With r2SCAN, we obtain for Mg<sub>2</sub>ScZn (110) in P4mm, no. 99 (4.4 Å thick layer) a work function φ of 3.47 eV.

Calculations on LaRhNiSnAs (101) in P4/nmm, no. 129 (11.9 Å thick layer) with HSE06 yield a work function φ of 3.20 eV.

Calculations on the (001) surface of LaFeSi2 in Cmcm (10.0 Å film) with rVV10 yield a work function φ of 3.90 eV.

With r2SCAN+rVV10, we obtain for Sc<sub>4</sub>PtNi<sub>3</sub> (11-20) in R-3m, no. 166 (8.9 Å thick layer) a work function φ of 3.65 eV.

With r2SCAN, we obtain for Rh<sub>4</sub>Ni (10-11) in R-3m, no. 166 (9.2 Å thick layer) (remark: doubtful) a work function φ of 4.73 eV.

Calculations on the (110) surface of W5Mo in P4/mmm (6.7 Å film) with PBEsol yield a work function φ of 4.94 eV.

With r2SCAN, we obtain for La<sub>3</sub>Al<sub>3</sub>Si (010) in Imm2, no. 44 (8.8 Å thick layer) a work function φ of 3.38 eV.

With HSE03, we obtain for MgLaCu<sub>2</sub> (10-10) in P6<sub>3</sub>/mmc, no. 194 (11.9 Å thick layer) a work function φ of 2.94 eV.

With HSE12s, we obtain for a nanosheet of TaMoSe<sub>4</sub> in Pm, no. 6 (thickness of 3 layers) a work function φ of 5.77 eV.

With HSE06, we obtain for Fe<sub>8</sub>Pt (100) in I4/mmm, no. 139 (17.1 Å thick layer) a work function φ of 3.80 eV.

Calculations on Hf<sub>4</sub>InSn (101) in P4/mcc, no. 124 (8.6 Å thick layer) with r2SCAN yield a work function φ of 3.83 eV.

With vdW-DF3-opt1, we obtain for BaPd<sub>2</sub>Ge (11-20) in P6<sub>3</sub>/mmc, no. 194 (8.8 Å thick layer) a work function φ of 3.40 eV.

Calculations on LaRhSi<sub>2</sub> (001) in Cmcm, no. 63 (6.3 Å thick layer) with rev-vdW-DF2 yield a work function φ of 4.02 eV.

With AM05, we obtain for VCo<sub>3</sub>Ga<sub>2</sub> (110) in P4/mmm, no. 123 (7.6 Å thick layer) a work function φ of 4.40 eV.

With HSE06, we obtain for ScTiIrNi (110) in F-43m, no. 216 (6.6 Å thick layer) a work function φ of 3.99 eV.

With r2SCAN, we obtain for the (110) surface of Ti4AgAl5 in P4/mmm (4.0 Å film) a work function φ of 3.93 eV.